Crystal  Symmetry  Method  Formation energy [eV/atom]
PbHgSe2  R3m  RPA@r2SCAN  -0.20